Computed values

compound	symmetry	method	calculated bandgap energy [eV]
Co(BrO4)2·6H2O	P-3m1, No. 164	HSE	3.5
magnesium molybdenum hydride (Mg3MoH6)	R-3, No. 148	HSE	1.8
Zr5FeAu2 intermetallic	Pbam, No. 55	r²SCAN	0.0
Na2LiI2Br	Cmc21	r2SCAN+rVV10	4.7
ordered Cs0.5K1.5CdH4	P-3m1, No. 164	HSE	3.7
lithium yttrium neptunium telluride (Li2YNpTe4)	P2/m, No. 10	r2SCAN+rVV10	0.6
Pd4InSb3	Imm2	HSE	0.0
Ni2PtBi6 intermetallic	P-31m, No. 162	r2SCAN+rVV10	0.0